Relaxed structures from a DFT study of these cases:
- a Si dangling bond (backed by three Si, a centre of the Pb family) with B in place of the Si near the interface of Si4O5N2 on Si(001)
- a Si dangling bond (backed by three Si, a centre of the Pb family) near the interface of Si4O5N2 on Si(001)

They can include metastable forms and reference structures, such as a clean host or a free molecule. Learned potentials proposed many of the starting structures, and made any amorphous part.

A periodic cell (BH5N22O54Si153, charge +2), relaxed in r2SCAN:
235
Lattice="11.5491 0 0 0 11.5491 0 -0.5436 -0.5228 28.8671" pbc="T T T"
O 10.91 7.285 0.17
O 0.4 11.343 0.32
O 3.309 11.318 0.34
Si 10.304 11.406 0.513
Si 2.205 3.543 0.643
Si 9.298 3.837 0.571
O 5.147 6.018 0.592
Si 4.953 11.252 0.624
Si 4.577 7.532 0.652
Si 5.199 3.273 0.811
Si 9.466 7.44 1.007
Si 2.276 7.583 1.018
Si 1.851 11.344 1.133
Si 9.565 1.785 1.818
O 5.565 8.068 1.835
Si 5.472 5.226 2.032
Si 1.8 5.517 2.023
Si 9.555 9.569 1.974
Si 5.496 1.457 2.138
Si 1.844 1.826 2.243
Si 9.379 5.509 2.235
Si 5.545 9.656 2.289
Si 1.823 9.41 2.394
Si 7.591 1.717 3.269
Si 11.357 1.857 3.417
Si 7.39 5.597 3.421
Si 11.408 5.551 3.429
Si 7.622 9.646 3.401
Si 3.655 5.551 3.506
Si 11.342 9.449 3.525
Si 3.709 1.72 3.632
Si 3.7 9.56 3.744
Si 7.501 3.648 4.744
Si 7.502 7.602 4.713
Si 7.589 -0.068 4.826
Si 11.359 7.489 4.823
Si 11.367 11.446 4.79
Si 3.706 3.683 4.923
Si 11.381 3.702 4.869
Si 3.707 7.503 4.881
Si 3.651 11.442 5.056
Si 9.409 7.526 6.149
Si 9.482 -0.107 6.201
Si 1.753 3.681 6.241
Si 5.651 3.671 6.226
Si 9.417 3.701 6.176
Si 1.744 7.53 6.19
Si 5.649 7.552 6.195
Si 5.667 11.425 6.228
Si 1.675 11.434 6.255
Si 1.718 9.475 7.536
Si 9.447 9.479 7.517
Si 1.732 1.779 7.615
Si 5.628 1.765 7.602
Si 9.458 1.793 7.581
Si 1.753 5.626 7.583
Si 5.651 5.625 7.57
Si 9.418 5.628 7.563
Si 5.622 9.482 7.558
Si 3.685 1.755 8.929
Si 3.702 5.635 8.931
Si 11.367 5.633 8.931
Si 3.655 9.499 8.875
Si 7.543 9.492 8.92
Si 11.367 9.485 8.901
Si 7.54 1.758 8.955
Si 11.374 1.782 8.96
Si 7.533 5.628 8.984
Si -0.161 -0.16 10.306
Si 3.668 -0.165 10.29
Si 7.517 -0.156 10.333
Si -0.162 3.698 10.296
Si 3.689 3.675 10.273
Si 7.509 3.666 10.307
Si -0.159 7.593 10.272
Si 3.665 7.605 10.261
Si 7.52 7.599 10.304
Si 9.454 3.646 11.62
Si 1.78 3.667 11.647
Si 9.48 7.601 11.623
Si 5.568 7.679 11.641
Si 1.772 -0.167 11.691
Si 5.561 -0.154 11.69
Si 9.473 -0.156 11.676
Si 5.582 3.676 11.672
Si 1.758 7.57 11.664
Si 9.481 5.617 12.842
Si 5.537 5.706 12.861
Si 9.453 1.754 13.043
Si 1.764 5.6 12.966
Si 5.539 1.74 13.079
Si 1.76 1.753 13.063
Si 1.815 9.48 13.092
Si 9.443 9.498 13.055
Si 5.588 9.551 13.162
Si 7.519 5.788 14.046
Si -0.209 5.446 14.237
Si 3.697 5.699 14.316
Si 7.508 1.744 14.379
Si -0.142 9.407 14.404
Si -0.147 1.713 14.464
Si 3.628 1.83 14.525
Si 7.574 9.614 14.507
Si 3.675 9.483 14.614
Si 7.341 3.872 15.29
Si -0.132 7.358 15.533
Si 7.532 7.554 15.603
Si -0.227 -0.244 15.756
Si -0.255 3.631 15.825
Si 3.616 3.851 15.77
Si 3.729 7.475 15.908
Si 3.741 -0.062 15.986
Si 7.754 -0.018 15.991
Si 9.092 3.879 16.736
Si 5.641 4.456 16.811
Si 9.486 7.093 16.786
Si 1.67 6.889 16.942
Si 5.785 6.806 16.963
Si 1.691 4.379 17.056
Si 5.74 -0.039 17.241
N 9.298 5.438 17.414
Si 9.766 -0.053 17.524
B 2.797 -0.044 17.795
O 8.359 2.769 17.775
O 5.472 10.101 18.139
O 1.334 7.88 18.224
N 5.717 1.36 18.349
O 6.075 3.963 18.358
N 9.772 7.637 18.425
O 1.95 3.603 18.493
O 6.269 6.981 18.526
O 9.475 10.234 18.488
O 10.242 1.124 18.574
Si 6.958 2.619 18.586
Si 9.705 6.006 18.955
N 3.537 -0.086 19.221
Si 1.703 -0.021 19.403
Si 9.373 8.923 19.44
Si 4.498 9.898 19.43
O 11.146 5.452 19.455
O 3.403 8.712 19.486
Si 4.588 1.366 19.677
Si 1.794 8.387 19.677
Si 7.134 7.039 19.904
N 0.994 1.49 19.989
Si 1.906 3.035 20.006
N 7.783 8.653 20.021
Si 10.809 1.331 20.098
O 7.42 2.301 20.093
N 8.489 5.91 20.128
N 1.165 10.012 20.081
N 3.468 2.459 20.494
O 1.368 7.118 20.671
O 7.581 -0.32 20.8
Si 0.448 5.711 20.82
O 10.363 9.011 20.777
O 5.389 9.753 20.754
O 10.571 -0.014 20.947
O 10.098 2.51 20.936
O 1.35 4.303 20.934
H 6.133 6.81 20.946
Si 7.004 9.738 21.069
N 5.351 1.083 21.219
Si 7.049 1.161 21.204
Si -0.139 10.184 21.228
Si 9.011 5.653 21.747
H 2.931 0.385 21.942
Si 3.875 1.516 21.989
N 10.755 5.864 22.03
O 8.587 4.174 22.248
Si 9.194 2.685 22.307
O 7.926 1.664 22.46
O 8.102 6.734 22.535
O 7.258 9.278 22.604
O 0.525 10.359 22.69
Si 7.211 7.818 23.329
O 5.628 7.416 23.369
O 3.944 1.959 23.544
O 10.122 2.439 23.587
Si 10.963 6.166 23.729
H 1.19 4.661 23.786
O 10.811 7.751 24.073
Si 0.995 10.89 24.186
O 2.511 -0.077 24.334
H 7.063 4.391 24.331
N 0.861 5.46 24.314
O 3.218 8.097 24.338
O 9.633 5.544 24.441
O 0.05 0.57 24.621
Si 4.695 7.51 24.694
Si 3.586 1.02 24.881
N 7.831 7.754 24.921
Si 10.474 1.671 24.966
N 0.871 9.491 25.146
N 7.102 4.961 25.164
Si 8.379 6.088 25.322
O 4.917 0.264 25.402
O 4.589 6.026 25.378
Si 10.9 8.756 25.356
O 9.785 9.918 25.433
O 9.207 0.921 25.632
Si 2.193 8.506 25.551
N 5.372 8.619 25.822
O 10.998 2.799 25.979
Si 1.348 5.551 25.974
Si 7.053 8.831 26.042
N 7.269 10.551 26.026
O 3.039 1.973 26.064
Si 5.728 5.148 26.167
O 1.803 7.081 26.218
Si 8.896 11.009 26.259
O 2.475 4.471 26.398
Si 5.93 -0.081 26.648
O 10.875 7.913 26.728
O 2.955 9.387 26.659
N 5.1 3.67 26.785
N 8.867 6.154 26.945
Si 3.407 3.282 26.993
N 0.005 5.257 27.018
Si 4.449 9.104 27.175
O 6.489 1.3 27.287
Si -0.394 3.619 27.357
O 6.289 6.033 27.419
Si 10.455 6.508 27.433
O 7.45 8.379 27.557
Si 6.085 2.752 27.918
N 5.095 10.545 27.879
O 9.225 10.991 27.85
Si 7.622 6.792 27.951
O 0.722 2.82 28.198
O 4.372 7.891 28.224
O 9.895 3.601 28.336
O 7.436 3.443 28.475
H 1.205 7.313 28.535
N 3.194 2.961 28.709

A periodic cell (BH5N22O54Si153, charge +1, net moment 1 μB), relaxed in r2SCAN:
235
Lattice="11.5491 0 0 0 11.5491 0 -0.5436 -0.5228 28.8671" pbc="T T T"
O 10.907 7.285 0.168
O 0.395 11.342 0.308
O 3.303 11.314 0.33
Si 10.301 11.406 0.515
Si 2.202 3.543 0.646
Si 9.297 3.835 0.574
O 5.143 6.017 0.59
Si 4.947 11.247 0.627
Si 4.571 7.53 0.653
Si 5.196 3.274 0.817
Si 9.464 7.44 1.011
Si 2.271 7.582 1.02
Si 1.846 11.342 1.129
Si 9.563 1.783 1.819
O 5.56 8.066 1.834
Si 5.467 5.227 2.034
Si 1.795 5.515 2.021
Si 9.552 9.569 1.974
Si 5.488 1.454 2.136
Si 1.84 1.821 2.236
Si 9.375 5.508 2.235
Si 5.538 9.655 2.287
Si 1.817 9.414 2.389
Si 7.585 1.716 3.27
Si 11.355 1.856 3.419
Si 7.385 5.596 3.422
Si 11.403 5.551 3.431
Si 7.616 9.644 3.4
Si 3.649 5.553 3.508
Si 11.338 9.446 3.527
Si 3.7 1.72 3.633
Si 3.693 9.559 3.743
Si 7.496 3.645 4.744
Si 7.497 7.601 4.715
Si 7.583 -0.07 4.826
Si 11.354 7.488 4.826
Si 11.363 11.444 4.792
Si 3.701 3.681 4.92
Si 11.377 3.7 4.87
Si 3.701 7.506 4.879
Si 3.644 11.443 5.053
Si 9.476 -0.108 6.203
Si 1.749 3.68 6.243
Si 5.644 3.669 6.225
Si 9.412 3.7 6.179
Si 1.74 7.528 6.195
Si 9.404 7.524 6.153
Si 5.641 7.55 6.196
Si 5.658 11.424 6.228
Si 1.671 11.432 6.258
Si 1.713 9.473 7.54
Si 9.443 9.477 7.522
Si 1.728 1.778 7.619
Si 5.626 1.764 7.603
Si 9.453 1.791 7.585
Si 1.751 5.625 7.588
Si 5.65 5.621 7.566
Si 9.412 5.625 7.568
Si 5.619 9.481 7.559
Si 3.682 1.753 8.931
Si 3.703 5.632 8.933
Si 11.363 5.631 8.937
Si 3.652 9.498 8.879
Si 7.535 9.493 8.925
Si 11.362 9.486 8.909
Si 7.533 1.758 8.96
Si 11.37 1.78 8.966
Si 7.521 5.625 8.984
Si -0.166 -0.16 10.318
Si 3.664 -0.167 10.296
Si 7.52 -0.157 10.342
Si -0.166 3.695 10.304
Si 3.692 3.674 10.277
Si 7.513 3.667 10.312
Si -0.165 7.591 10.279
Si 3.665 7.604 10.265
Si 7.519 7.593 10.304
Si 9.449 3.641 11.629
Si 1.781 3.663 11.649
Si 9.468 7.604 11.625
Si 5.569 7.682 11.646
Si 1.771 -0.167 11.699
Si 5.558 -0.155 11.692
Si 9.466 -0.154 11.688
Si 5.583 3.671 11.677
Si 1.758 7.572 11.666
Si 9.483 5.617 12.843
Si 5.54 5.704 12.862
Si 1.764 5.599 12.965
Si 5.545 1.734 13.088
Si 1.754 1.756 13.074
Si 9.471 1.756 13.065
Si 1.804 9.477 13.103
Si 9.455 9.49 13.065
Si 5.593 9.555 13.172
Si 7.523 5.785 14.049
Si -0.207 5.449 14.241
Si 3.698 5.698 14.315
Si 7.513 1.734 14.386
Si -0.153 9.429 14.406
Si -0.148 1.695 14.471
Si 3.628 1.826 14.524
Si 7.58 9.624 14.512
Si 3.672 9.489 14.613
Si 7.345 3.866 15.29
Si -0.123 7.371 15.523
Si 7.539 7.559 15.6
Si -0.111 -0.247 15.817
Si -0.248 3.624 15.817
Si 3.619 3.848 15.768
Si 3.732 7.477 15.905
Si 3.749 -0.061 15.996
Si 7.768 -0.014 16.022
Si 9.1 3.879 16.733
Si 5.645 4.457 16.808
Si 9.498 7.095 16.777
Si 1.672 6.89 16.936
Si 5.79 6.808 16.956
Si 1.692 4.38 17.05
Si 5.747 -0.038 17.234
N 9.306 5.44 17.41
Si 9.781 -0.055 17.493
B 2.809 -0.045 17.797
O 8.364 2.783 17.785
O 5.481 10.101 18.143
O 1.343 7.875 18.227
N 5.724 1.362 18.355
O 6.075 3.966 18.36
N 9.78 7.637 18.421
O 1.955 3.612 18.496
O 6.271 6.984 18.523
O 9.502 10.239 18.485
O 10.244 1.124 18.567
Si 6.961 2.624 18.587
Si 9.71 6.008 18.948
N 3.549 -0.086 19.233
Si 1.71 -0.019 19.395
Si 9.386 8.93 19.428
Si 4.506 9.901 19.43
O 11.149 5.452 19.456
O 3.411 8.712 19.494
Si 4.594 1.365 19.677
Si 1.801 8.388 19.676
Si 7.142 7.047 19.894
N 0.998 1.492 19.986
Si 1.91 3.036 20.003
N 7.795 8.659 20.014
Si 10.811 1.329 20.082
O 7.42 2.311 20.098
N 8.494 5.915 20.124
N 1.173 10.013 20.079
N 3.472 2.46 20.496
O 1.373 7.12 20.675
O 7.586 -0.315 20.802
Si 0.453 5.713 20.818
O 10.369 9.012 20.775
O 5.398 9.751 20.756
O 10.578 -0.01 20.946
O 10.104 2.508 20.931
O 1.353 4.303 20.937
H 6.146 6.823 20.943
Si 7.013 9.74 21.062
N 5.355 1.086 21.225
Si 7.053 1.166 21.203
Si -0.134 10.186 21.221
Si 9.015 5.654 21.74
H 2.934 0.387 21.946
Si 3.877 1.519 21.988
N 10.758 5.865 22.03
O 8.594 4.174 22.243
Si 9.201 2.684 22.299
O 7.932 1.665 22.46
O 8.105 6.728 22.538
O 7.267 9.275 22.598
O 0.527 10.358 22.688
Si 7.214 7.818 23.325
O 5.631 7.418 23.368
O 3.943 1.962 23.546
O 10.126 2.44 23.584
Si 10.963 6.165 23.727
H 1.19 4.662 23.782
O 10.81 7.75 24.073
Si 0.995 10.89 24.182
O 2.509 -0.076 24.336
H 7.064 4.394 24.327
N 0.86 5.458 24.312
O 3.219 8.094 24.335
O 9.634 5.543 24.443
O 0.048 0.568 24.62
Si 4.697 7.509 24.692
Si 3.586 1.022 24.88
N 7.831 7.754 24.918
Si 10.473 1.67 24.963
N 0.871 9.491 25.143
N 7.103 4.96 25.162
Si 8.379 6.089 25.321
O 4.915 0.263 25.402
O 4.591 6.024 25.374
Si 10.9 8.755 25.356
O 9.784 9.917 25.434
Si 2.193 8.505 25.548
O 9.205 0.92 25.627
N 5.371 8.617 25.822
O 10.996 2.797 25.979
Si 1.346 5.549 25.973
Si 7.052 8.83 26.04
N 7.267 10.551 26.023
O 3.038 1.975 26.064
Si 5.728 5.145 26.167
O 1.802 7.079 26.213
Si 8.893 11.009 26.259
O 2.475 4.471 26.395
Si 5.926 -0.082 26.65
O 10.875 7.912 26.727
O 2.956 9.385 26.654
N 5.099 3.669 26.785
N 8.866 6.154 26.943
Si 3.406 3.283 26.997
N 0.003 5.256 27.015
Si 4.449 9.101 27.177
O 6.484 1.299 27.287
Si -0.396 3.617 27.358
O 6.289 6.033 27.416
Si 10.454 6.508 27.433
O 7.45 8.378 27.554
O 9.218 10.993 27.849
Si 6.082 2.752 27.924
N 5.093 10.542 27.878
Si 7.622 6.792 27.953
O 0.724 2.82 28.194
O 4.368 7.885 28.219
O 9.894 3.599 28.335
O 7.438 3.44 28.471
H 1.204 7.306 28.534
N 3.192 2.962 28.71

A periodic cell (BH5N22O54Si153, charge +1, net moment 1 μB), relaxed in r2SCAN:
235
Lattice="11.5491 0 0 0 11.5491 0 -0.5436 -0.5228 28.8671" pbc="T T T"
O 10.92 7.286 0.152
O 0.403 11.348 0.324
O 3.31 11.323 0.348
Si 10.305 11.416 0.499
Si 9.306 3.839 0.55
O 5.154 6.02 0.6
Si 4.957 11.254 0.62
Si 2.197 3.555 0.652
Si 4.584 7.535 0.651
Si 5.191 3.276 0.816
Si 9.477 7.443 0.989
Si 2.282 7.586 1.014
Si 1.851 11.35 1.136
Si 9.566 1.79 1.817
O 5.565 8.073 1.839
Si 5.477 5.229 2.039
Si 1.802 5.526 2.037
Si 9.555 9.571 1.965
Si 5.493 1.46 2.145
Si 9.393 5.512 2.221
Si 1.841 1.832 2.253
Si 5.542 9.659 2.297
Si 1.822 9.41 2.395
Si 7.59 1.721 3.272
Si 11.353 1.861 3.422
Si 7.403 5.596 3.415
Si 11.407 5.556 3.433
Si 7.624 9.649 3.401
Si 3.658 5.552 3.514
Si 11.337 9.456 3.522
Si 3.705 1.721 3.641
Si 3.693 9.559 3.751
Si 7.501 3.651 4.748
Si 7.504 7.602 4.713
Si 7.588 -0.068 4.83
Si 11.358 7.495 4.827
Si 11.364 11.446 4.799
Si 3.704 3.685 4.935
Si 11.376 3.707 4.877
Si 3.707 7.503 4.893
Si 3.649 11.44 5.067
Si 9.476 -0.104 6.209
Si 5.651 3.674 6.234
Si 9.413 3.704 6.183
Si 1.738 7.533 6.199
Si 9.406 7.531 6.153
Si 5.651 7.551 6.202
Si 5.665 11.426 6.237
Si 1.669 -0.113 6.265
Si 1.747 3.684 6.25
Si 1.714 9.474 7.549
Si 9.444 9.48 7.525
Si 1.725 1.782 7.627
Si 5.629 1.768 7.611
Si 9.454 1.796 7.589
Si 1.745 5.628 7.597
Si 5.655 5.625 7.582
Si 9.412 5.631 7.568
Si 5.624 9.481 7.568
Si 3.681 1.756 8.935
Si 3.7 5.638 8.936
Si 11.351 5.637 8.945
Si 3.653 9.5 8.884
Si 7.541 9.495 8.933
Si 11.357 9.49 8.914
Si 7.538 1.76 8.966
Si 11.364 1.781 8.972
Si 7.534 5.632 9
Si -0.174 -0.158 10.324
Si 3.66 -0.163 10.297
Si 7.525 -0.154 10.346
Si -0.177 3.697 10.309
Si 3.684 3.679 10.277
Si 7.521 3.666 10.322
Si -0.175 7.595 10.287
Si 3.66 7.604 10.271
Si 7.532 7.602 10.322
Si 1.768 3.668 11.649
Si 5.569 7.685 11.645
Si 1.762 -0.164 11.698
Si 5.56 -0.154 11.684
Si 9.463 -0.152 11.704
Si 9.451 3.627 11.658
Si 5.582 3.672 11.668
Si 1.745 7.574 11.668
Si 9.476 7.627 11.666
Si 9.482 5.616 12.851
Si 5.536 5.703 12.851
Si 1.755 5.601 12.967
Si 5.538 1.741 13.071
Si 9.47 1.736 13.113
Si 1.743 1.762 13.068
Si 1.798 9.476 13.098
Si 9.465 9.521 13.122
Si 5.586 9.555 13.16
Si 7.516 5.783 14.052
Si -0.213 5.447 14.257
Si 3.698 5.697 14.306
Si 7.48 1.72 14.401
Si -0.132 1.685 14.511
Si 3.621 1.797 14.495
Si -0.124 9.475 14.459
Si 7.546 9.639 14.529
Si 3.663 9.517 14.589
Si 7.32 3.862 15.286
Si -0.125 7.38 15.52
Si 7.525 7.561 15.594
Si 3.614 3.828 15.731
Si -0.259 3.623 15.844
Si 3.735 7.492 15.873
Si 0.013 -0.224 15.992
Si 3.509 -0.064 15.998
Si 7.599 -0.015 16.062
Si 9.059 3.867 16.753
Si 5.618 4.455 16.806
Si 9.487 7.098 16.778
Si 1.685 6.875 16.904
Si 1.715 4.38 17.046
Si 5.777 6.81 16.955
B 1.741 -0.126 17.071
Si 5.524 -0.034 17.319
N 9.28 5.44 17.399
Si 9.694 -0.05 17.483
O 8.289 2.779 17.778
O 1.366 7.834 18.198
O 5.375 10.097 18.202
O 6.029 3.961 18.349
N 5.646 1.351 18.43
N 9.77 7.639 18.415
O 10.178 1.131 18.537
O 2.044 3.692 18.502
O 6.281 6.978 18.509
O 9.446 10.233 18.465
Si 6.891 2.604 18.613
Si 9.694 6.009 18.942
Si 1.841 -0.059 19.168
O 11.127 5.436 19.434
Si 9.383 8.938 19.431
N 3.544 -0.106 19.55
O 3.411 8.658 19.539
Si 4.419 9.936 19.536
Si 1.799 8.376 19.651
Si 4.528 1.307 19.785
N 1.048 1.484 19.793
Si 7.132 7.056 19.892
N 1.17 10.004 19.944
Si 10.876 1.333 20.003
Si 1.932 3.026 19.982
N 7.797 8.655 20.026
O 7.399 2.322 20.113
N 8.479 5.916 20.116
N 3.474 2.51 20.564
O 1.346 7.104 20.647
O 7.554 -0.308 20.801
Si 0.444 5.695 20.791
O 10.384 9.045 20.755
O 5.398 9.707 20.803
O 10.646 0.018 20.906
O 10.177 2.51 20.886
O 1.322 4.281 20.919
H 6.135 6.821 20.937
Si 7.003 9.741 21.068
Si -0.066 10.208 21.132
Si 7.044 1.177 21.232
N 5.358 1.139 21.337
Si 9.014 5.638 21.722
N 10.753 5.86 22.012
H 2.885 0.511 22.073
Si 3.868 1.597 22.065
Si 9.264 2.667 22.247
O 8.626 4.148 22.213
O 8.01 1.643 22.443
O 8.104 6.692 22.552
O 7.301 9.27 22.605
O 0.608 10.35 22.616
Si 7.23 7.812 23.313
O 5.644 7.414 23.368
O 3.946 2.036 23.637
O 10.181 2.454 23.553
H 1.247 4.712 23.732
Si 10.962 6.157 23.703
O 10.797 7.741 24.057
Si 1.028 10.874 24.121
H 7.072 4.376 24.335
N 0.862 5.457 24.298
O 3.233 8.089 24.333
O 2.53 -0.082 24.367
O 9.649 5.53 24.449
O 0.057 0.534 24.565
Si 4.711 7.51 24.685
Si 3.588 1.032 24.908
Si 10.508 1.658 24.916
N 7.837 7.747 24.917
N 0.883 9.478 25.102
N 7.11 4.949 25.167
Si 8.387 6.083 25.307
Si 10.91 8.75 25.328
O 4.926 0.274 25.422
O 4.6 6.028 25.38
O 9.793 9.91 25.431
Si 2.198 8.497 25.534
O 9.233 0.922 25.599
N 5.381 8.622 25.82
O 11.051 2.761 25.96
Si 1.349 5.544 25.952
Si 7.065 8.832 26.031
N 7.282 10.556 26.029
O 3.036 1.942 26.131
Si 5.735 5.145 26.164
O 1.812 7.071 26.21
Si 8.913 11.018 26.237
O 2.474 4.462 26.391
Si 5.942 -0.078 26.652
O 10.889 7.908 26.707
O 2.954 9.372 26.656
N 5.097 3.671 26.794
N 8.871 6.152 26.936
Si 3.403 3.281 27.001
N 0.004 5.246 26.999
Si 4.453 9.103 27.166
O 6.501 1.298 27.309
Si -0.393 3.603 27.327
O 6.293 6.029 27.421
Si 10.462 6.506 27.41
O 7.457 8.381 27.551
O 9.241 11.015 27.835
Si 6.078 2.752 27.923
Si 7.629 6.794 27.938
N 5.098 10.542 27.881
O 0.706 2.83 28.22
O 4.381 7.896 28.227
O 9.867 3.566 28.273
O 7.414 3.455 28.503
H 1.211 7.309 28.53
N 3.186 2.981 28.727

A periodic cell (BH5N22O54Si153, net moment 2 μB), relaxed in r2SCAN:
235
Lattice="11.5491 0 0 0 11.5491 0 -0.5436 -0.5228 28.8671" pbc="T T T"
O 10.923 7.287 0.15
O 0.405 11.348 0.317
O 3.312 11.32 0.339
Si 10.309 11.415 0.502
Si 9.31 3.838 0.555
O 5.156 6.021 0.598
Si 4.958 11.25 0.621
Si 2.202 3.557 0.654
Si 4.585 7.535 0.652
Si 5.195 3.278 0.82
Si 9.481 7.444 0.991
Si 2.284 7.586 1.017
Si 1.855 11.349 1.132
Si 9.571 1.789 1.817
O 5.567 8.071 1.84
Si 5.479 5.229 2.039
Si 1.806 5.525 2.034
Si 9.561 9.572 1.966
Si 5.494 1.456 2.139
Si 1.847 1.829 2.246
Si 9.395 5.513 2.222
Si 5.545 9.66 2.292
Si 1.827 9.415 2.391
Si 7.592 1.719 3.27
Si 11.361 1.858 3.421
Si 7.404 5.596 3.416
Si 11.412 5.556 3.434
Si 7.626 9.647 3.4
Si 3.662 5.555 3.515
Si 11.345 9.452 3.524
Si 3.709 1.72 3.64
Si 3.699 9.56 3.749
Si 7.505 3.649 4.748
Si 7.508 7.602 4.715
Si 7.591 -0.069 4.829
Si 11.363 7.494 4.828
Si 11.37 11.444 4.799
Si 3.709 3.683 4.931
Si 11.384 3.703 4.874
Si 3.71 7.506 4.891
Si 3.652 11.441 5.065
Si 9.482 -0.107 6.208
Si 1.753 3.681 6.25
Si 5.654 3.673 6.234
Si 9.42 3.7 6.181
Si 1.744 7.531 6.202
Si 9.412 7.529 6.154
Si 5.653 7.551 6.203
Si 5.668 11.425 6.237
Si 1.676 11.433 6.268
Si 9.45 9.477 7.527
Si 1.732 1.78 7.629
Si 5.634 1.767 7.613
Si 9.46 1.793 7.589
Si 1.751 5.625 7.597
Si 5.659 5.625 7.581
Si 9.422 5.627 7.566
Si 1.719 9.472 7.554
Si 5.628 9.481 7.571
Si 3.686 1.752 8.94
Si 3.704 5.635 8.938
Si 11.359 5.633 8.947
Si 3.659 9.498 8.891
Si 7.546 9.492 8.934
Si 11.363 9.488 8.92
Si 7.544 1.758 8.966
Si 11.371 1.778 8.975
Si 7.541 5.629 8.991
Si -0.164 -0.16 10.331
Si 3.664 -0.165 10.308
Si 7.532 -0.156 10.347
Si -0.168 3.694 10.312
Si 3.689 3.678 10.281
Si 7.53 3.67 10.316
Si -0.166 7.59 10.291
Si 3.666 7.599 10.276
Si 7.54 7.593 10.317
Si 5.583 7.679 11.642
Si 1.767 -0.167 11.716
Si 5.57 -0.159 11.688
Si 9.469 -0.154 11.706
Si 9.455 3.623 11.654
Si 1.775 3.659 11.658
Si 5.594 3.668 11.665
Si 1.752 7.579 11.678
Si 9.481 7.625 11.663
Si 9.493 5.613 12.847
Si 5.539 5.697 12.852
Si 1.763 5.599 12.966
Si 5.54 1.743 13.067
Si 9.484 1.738 13.108
Si 1.751 1.762 13.087
Si 1.806 9.471 13.119
Si 9.481 9.515 13.12
Si 5.588 9.544 13.154
Si 7.525 5.775 14.051
Si -0.206 5.445 14.261
Si 3.702 5.691 14.315
Si 7.489 1.711 14.394
Si -0.137 1.658 14.526
Si 3.642 1.768 14.512
Si -0.127 9.495 14.482
Si 7.555 9.636 14.519
Si 3.686 9.537 14.604
Si 7.322 3.853 15.282
Si -0.11 7.385 15.515
Si 7.531 7.558 15.587
Si 3.615 3.811 15.726
Si -0.246 3.611 15.835
Si 3.737 7.5 15.869
Si 0.076 -0.223 16.016
Si 3.484 -0.07 16.021
Si 7.609 -0.022 16.058
Si 9.07 3.861 16.75
Si 5.619 4.451 16.801
Si 9.499 7.094 16.772
Si 5.778 6.808 16.947
Si 1.693 6.867 16.909
Si 1.72 4.373 17.048
B 1.765 -0.121 17.101
Si 5.518 -0.039 17.306
N 9.288 5.436 17.396
Si 9.73 -0.049 17.477
O 8.293 2.779 17.775
O 1.364 7.793 18.218
O 5.38 10.096 18.201
O 6.036 3.959 18.343
N 5.652 1.347 18.426
N 9.772 7.637 18.411
O 10.182 1.132 18.547
O 2.039 3.706 18.514
O 6.29 6.973 18.501
O 9.46 10.233 18.459
Si 6.893 2.599 18.608
Si 9.699 6.008 18.939
Si 1.846 -0.058 19.117
O 11.129 5.436 19.439
Si 9.393 8.942 19.426
O 3.413 8.653 19.54
Si 4.415 9.937 19.529
N 3.548 -0.109 19.561
Si 1.798 8.382 19.652
Si 4.526 1.302 19.778
N 1.047 1.489 19.827
Si 7.139 7.061 19.883
Si 10.886 1.333 20.013
Si 1.926 3.019 19.986
N 7.805 8.658 20.019
N 1.175 10.002 19.951
O 7.402 2.323 20.11
N 8.483 5.917 20.115
N 3.479 2.514 20.561
O 1.347 7.108 20.664
O 7.557 -0.308 20.801
Si 0.452 5.698 20.792
O 10.384 9.044 20.756
O 5.401 9.701 20.797
O 10.641 0.015 20.913
O 10.171 2.509 20.892
O 1.325 4.285 20.929
H 6.144 6.827 20.931
Si 7.004 9.742 21.058
Si -0.059 10.21 21.126
Si 7.043 1.179 21.227
N 5.361 1.14 21.335
Si 9.017 5.636 21.719
N 10.754 5.86 22.014
H 2.887 0.513 22.075
Si 3.869 1.599 22.056
Si 9.26 2.666 22.247
O 8.626 4.15 22.219
O 8.003 1.645 22.445
O 8.106 6.688 22.557
O 7.302 9.267 22.598
O 0.6 10.352 22.624
Si 7.232 7.813 23.307
O 5.646 7.413 23.368
O 3.949 2.038 23.634
O 10.172 2.452 23.559
H 1.279 4.746 23.714
Si 10.963 6.158 23.7
O 10.795 7.743 24.057
Si 1.027 10.876 24.12
H 7.075 4.381 24.332
N 0.864 5.461 24.299
O 3.234 8.087 24.334
O 2.529 -0.079 24.37
O 9.655 5.531 24.457
O 0.058 0.536 24.577
Si 4.713 7.509 24.684
Si 3.59 1.036 24.902
Si 10.506 1.659 24.919
N 7.838 7.749 24.914
N 0.884 9.479 25.104
N 7.114 4.95 25.167
Si 8.39 6.086 25.306
Si 10.912 8.751 25.327
O 4.926 0.275 25.421
O 4.603 6.028 25.38
O 9.794 9.909 25.434
Si 2.199 8.498 25.535
O 9.233 0.922 25.605
N 5.383 8.621 25.819
O 11.045 2.763 25.965
Si 1.352 5.545 25.952
Si 7.066 8.833 26.028
N 7.282 10.556 26.027
O 3.04 1.946 26.128
Si 5.739 5.144 26.165
O 1.817 7.072 26.214
Si 8.913 11.017 26.24
O 2.478 4.465 26.391
Si 5.941 -0.078 26.651
O 10.893 7.909 26.706
O 2.958 9.373 26.655
N 5.102 3.672 26.794
N 8.873 6.156 26.936
Si 3.407 3.283 27.003
N 0.007 5.247 26.997
Si 4.455 9.102 27.167
O 6.501 1.298 27.308
Si -0.39 3.606 27.33
O 6.297 6.03 27.421
Si 10.464 6.507 27.41
O 7.458 8.382 27.549
O 9.238 11.01 27.838
Si 6.081 2.752 27.926
Si 7.632 6.795 27.939
N 5.101 10.541 27.88
O 0.712 2.833 28.218
O 4.383 7.894 28.225
O 9.875 3.574 28.282
O 7.423 3.451 28.498
H 1.215 7.306 28.531
N 3.191 2.983 28.726
